Computed values

With rev-vdW-DF2, we obtain for Ir(CH₃)F₅ on Al/Ir-terminated IrAl(110) a net Bader charge on the adsorbate of -1.64 e, a work function change on adsorption (one adsorbate per 1.02 nm²) of 1.14 eV and a highest harmonic wavenumber of the adsorbate of 3043 cm-1. Calculations on an O atom (bonded to 3 Ga; 3.38 Å from the defect) at interstitial H (charge +1; as a hydroxyl; nearest metals Ga at 2.4 Å, Zn at 2.6 Å, Ga at 2.6 Å, In at 2.7 Å and In at 2.7 Å) in a-InGaZnO₄ obtained at a quenching rate of 270 K ps⁻¹ with HSE06 on r2SCAN geometries (remark: such values missed their lab check; a learned potential made the glass) yield a quadrupole coupling C_Q of ¹⁷O of 3.96 MHz. With PBEsol on r2SCAN+rVV10 geometries, we obtain for substitutional yttrium at the Hf site in the 180° polarization domain wall lying on (010) in Pca2_1 HfO₂ (with the tetragonal pattern reversed and the polar layers in register, which is locally Pbca, charge -1, defect at (0, 0, 0) of the non-polar parent's cell, one defect per 53 Å² of wall, wall moving with oxygen staying in its cation tetrahedron) (remark: not checked against measurements; uncorrected for its images' field, which can attract the wall) a barrier for the wall to step through the defect (easier direction) of 1.793 eV, a barrier for the wall to step through the defect (harder direction) of 1.832 eV, a highest overall climb for the wall to pass the defect (easier direction) of 2.108 eV and a highest overall climb for the wall to pass the defect (harder direction) of 2.145 eV. With r2SCAN ΔSCF on r2SCAN+rVV10 geometries, we obtain for a C atom (in C9H23HfN2O; bonded to 3 H and N; 3.0 Å above the adsorbate-free surface's top heavy atom) of the adsorbed product of the step O-Hf(NEtMe)3* + iPrOH → O-Hf(NEtMe)2(OiPr)* + HNEtMe (earlier: Hf(NEtMe)4 binds at O-H and loses NEtMe as HNEtMe) on α-cristobalite SiO₂(101) with 4.9 Q³ silanols/nm² (coverage 0.61 per nm²) (remark: its lab check passed, but had no case like this; the product may have lower forms) a core-level C 1s binding energy (from the vacuum level of the adsorbate-free surface, calibrated to one measured line) of 291.01 eV. Calculations on the gas-phase oxidative addition Ir(MeCp) + NH3 → IrH(MeCp)(NH2) with PW6B95-D3(BJ)//ωB97X-D3(BJ) (remark: the same calculation in ωB97M-V missed its lab check on activation energies; strong spin-orbit coupling is left out) yield an activation enthalpy at 298 K (from separated reactants, singlet path) of -76.1 kJ/mol. Calculations on the reaction cyclo[C(C)CCHCHCH]* → CCHCHCHCC* on Rh(111) with harmonic transition-state theory on r2SCAN+rVV10//rev-vdW-DF2 (remark: the same calculation in rev-vdW-DF2 missed its lab check on barriers; the slab's lower magnetic state isn't used) yield a log10 of the forward rate constant in s⁻¹ (200 °C) of 5.5, a log10 of the forward rate constant in s⁻¹ (300 °C) of 7.0, a log10 of the forward rate constant in s⁻¹ (400 °C) of 8.0 and a log10 of the backward rate constant in s⁻¹ (300 °C) of 2.9. With RPBE//r2SCAN+rVV10, we obtain for the reaction H2 → H* + H* on Ru(0001), with a full layer of H in fcc hollows (1.01 nm² cell) (remark: r2SCAN+rVV10 missed its lab check on barriers) an activation barrier (from the adsorbed state) of 1.05 eV and a transition-state energy (relative to the separated reactants) of 1.07 eV. Calculations on the aqueous cleavage of the Si-N bond of Si(NH2)F2-NHSiH3 (a cluster model of silicon nitride) by HF with H3O⁺ (3 further explicit waters, etchant at 1 mol/L, its parts already together, associative path) with ωB97M-V/SMD//B3LYP-D4 (remark: this method missed its lab check) yield a Gibbs energy of the third intermediate relative to the separated reactants (adduct, 25 °C) of -49.7 kJ/mol, a Gibbs energy of the fourth transition state relative to the separated reactants (Si-F forms and 2 H transfers, 25 °C) of -30.2 kJ/mol, a Gibbs energy of the fourth intermediate relative to the separated reactants (adduct, 25 °C) of -98.1 kJ/mol, a Gibbs energy of the fifth transition state relative to the separated reactants (Si-N breaks, 25 °C) of -54.2 kJ/mol and a Gibbs energy of the product complex relative to the separated reactants (25 °C) of -110.4 kJ/mol. With LAK on r2SCAN geometries, we obtain for an O atom (bonded to 3 In and 1 Ga at 2.18 to 2.21 Å) in amorphous In-Ga-Zn oxide (In:Ga:Zn = 4:1:1) (defect-free, quenched sample 1) (remark: such values missed their lab check; a learned potential made the glass) a quadrupole coupling C_Q of ¹⁷O of 2.75 MHz. With r2SCAN+rVV10 on rescaled r2SCAN geometries, we obtain for the V_Ti–H complex in cubic TiN (No. 225) (H next to 1 N, including the vacancy's formation, H taken from H2 gas, removed Ti referred to the pure element) (remark: not checked against measurements) a solution energy (without zero-point energy) of 3.79 eV and a solution energy (with zero-point energy from r2SCAN) of 3.94 eV. Calculations on Au diffusion along the Σ5 (310)[001] symmetric tilt grain boundary in fcc Cu with RPBE (remark: the same calculation in r2SCAN missed its lab check) yield an energy of the substitutional Au above the most stable state of Au there of 0.00 eV, an energy of the pair of substitutional Au and a vacancy on Cu sites above the most stable state of Au there of 0.55 eV and an energy of the Au interstitial or interstitialcy above the most stable state of Au there of 0.26 eV. With RPBE on rev-vdW-DF2 geometries, we obtain for single Ru adatom on a free-standing pristine 1H-TaS₂ monolayer (remark: not checked against measurements) a barrier to pass through the sheet from its deepest site of 3.03 eV. Calculations on an In atom (neighbours O at 2.12, 2.15, 2.16, 2.20, 2.25 and 2.49 Å; nearest metal Zn at 3.04 Å; 5.0 Å from the defect) at an O vacancy (charge +1; the missing O was bonded to 3 In; nearest metals In at 2.1 Å, In at 2.5 Å, In at 2.6 Å, In at 3.1 Å and In at 3.3 Å) in amorphous In-Zn oxide (In:Zn = 5:1) with r2SCAN meta-GGA (remark: not checked against measurements; a learned potential made the glass; it may ionize in a larger cell; this method's Ga and In couplings were 30 to 70% too small in two measured radicals; the isotropic part lacks core polarization; this form is never the stable one in HSE06) yield an isotropic ¹¹⁵In hyperfine coupling of 120 MHz, a principal ¹¹⁵In hyperfine value (smallest in size) of 119 MHz, a principal ¹¹⁵In hyperfine value (middle in size) of 120 MHz and a principal ¹¹⁵In hyperfine value (largest in size) of 122 MHz. With GGA-PBEsol, we obtain for the Σ27 (115)[1-10] symmetric tilt grain boundary in diamond-cubic Ge (remark: not checked against measurements) a work of separation of 1.66 J/m². With HSE06 (partly with r2SCAN force constants) + T-matrix and Boltzmann transport, we obtain for Hf_Ga in GaN (charge +1, no free-carrier scattering, 1e20 defects/cm³) (remark: the same calculation in r2SCAN missed its lab check on dopants that give free carriers; the defect's scattering is probably a little low; from a small supercell, whose images affect the defect strongly) a lattice thermal conductivity at 300 K (perpendicular to c) of 109 W/(m K) and a lattice thermal conductivity at 300 K (along c) of 103 W/(m K). Calculations on CHOH(a) → HCO(a) + H(a) on the Ir(211) facet with RPBE//rev-vdW-DF2 (remark: not checked against measurements) yield a reaction energy (each species adsorbed separately) of -0.56 eV. With r2SCAN meta-GGA, we obtain for an O atom (bonded to 3 In and 1 Zn; 3.20 Å from the defect) at an O vacancy holding two H (charge 0; as two H on metals; the missing O was bonded to 4 In; nearest metals In at 2.1 Å, In at 2.2 Å, In at 2.7 Å, In at 3.0 Å and In at 3.5 Å) in a-In-Zn-O (cation ratio In:Zn = 2:1) (remark: such values missed their lab check; a learned potential made the glass; the structure isn't a minimum in HSE06) a quadrupole coupling C_Q of ¹⁷O of -1.36 MHz and a field-gradient asymmetry η of 0.48. With r2SCAN meta-GGA, we obtain for an O atom (bonded to 2 In and 2 Ga; 3.55 Å from the defect) at interstitial H (charge +1; as a hydroxyl; nearest metals In at 2.4 Å, In at 2.6 Å, In at 2.7 Å, In at 2.7 Å and Ga at 2.9 Å) in amorphous In-Ga oxide (In:Ga = 2:1) (remark: not checked against measurements; a learned potential made the glass; without the cell's charged background, about 0.2 eV higher per unit of positive charge; with the core hole its sign may differ) an initial-state O 1s binding-energy shift (relative to its element's mean in the defect-free film) of 0.47 eV and an initial-state O 1s binding-energy shift (relative to the same atom without the defect) of 0.10 eV. With r2SCAN meta-GGA, we obtain for YNi2Al3 (P6/mmm) (r2SCAN structure) a mean Fermi velocity of 5.67 ×10⁵ m/s. With ωB97M-V//ωB97X-D3(BJ), we obtain for GeH(NH₂)⁺ formation via neutral loss of NH₂ from GeH(NH₂)₂⁺ in the gas phase (remark: not checked against measurements) a dissociation energy at 0 K of 4.25 eV. Calculations on hydroxylated monoclinic ZrO₂(1̄11), with 4.5 bridging OH per nm², after replacing 3.0 OH per nm² by Cl (1.33 nm² cell) with RPBE//r2SCAN+rVV10 yield a shift of the vacuum level from the unmodified surface (against the potential deep in the slab) of 1.07 eV. With r2SCAN with a full core hole, we obtain for an O atom (neighbours Ga at 1.83 Å (which has 4 O), Zn at 1.86 Å (4 O), In at 2.04 Å (5 O); 3.11 Å from the defect) at an O vacancy (charge 0; the missing O was bonded to 1 In and 3 Zn; nearest metals In at 1.2 Å, Zn at 2.0 Å, Zn at 2.4 Å, Zn at 2.8 Å and Zn at 3.3 Å) in amorphous In-Ga-Zn-O (In:Ga:Zn = 3:1:1) (remark: such values missed their lab check; a learned potential made the glass) a shift of the onset of the O K-edge absorption (relative to the same atom without the defect) of -0.30 eV and a shift of the centroid of the O K-edge absorption (relative to the same atom without the defect) of 0.21 eV. With r2SCAN-D4//PBE0-D3(BJ), we obtain for the gas-phase reaction AlMe2(NEt2) → AlHMe2 + EtN=CHMe (remark: not checked against measurements) a reaction enthalpy at 298 K of 166.6 kJ/mol. Calculations on CsCl-type RuHf (r2SCAN structure) with LAK + Boltzmann transport with a constant mean free path (remark: the same calculation in r2SCAN missed its lab check) yield an ordinary weak-field Hall coefficient at 295 K (negative if electron-like) of 4.82 ×10⁻¹⁰ m³/C.